DFT results

According to HISS, a (1 0 0)-oriented surface of tetragonal Pb3SnSe4 (I4/mmm, No. 139) (9.1 Å film) has an EA of 3.57 eV. According to HSEsol, a sheet of Sb2SSe2 (R-3m) (2 layers) has an EA of 4.93 eV. At the HISS level, a (1 0 0)-oriented surface of orthorhombic SrZnOTe (Cmc21, No. 36) (8.5 Å film) shows an EA of 2.09 eV. According to optB86b-vdW, a sheet of YbOBr (P4/nmm) (3 layers) (remark: 4f levels left out) has an EA of 2.92 eV. According to DFT-HSE06, a (1 1 0)-oriented surface of orthorhombic Ag2GeSbS4 (Pmn21, No. 31) (10.3 Å film) has an EA of 3.27 eV. According to DFT-HSE06, the (010) surface of CaLa2HfO6 (P21/c) (6.0 Å film) has an EA of 1.66 eV. According to HISS, a (0 1 0)-oriented surface of monoclinic ScIn4N5 (Cm, No. 8) (5.3 Å film) has an EA of 3.63 eV. At the HSE06+D3 level, a two-dimensional crystal of monoclinic CaOBr (C2/m, No. 12) (2 layers) shows an EA of 3.47 eV.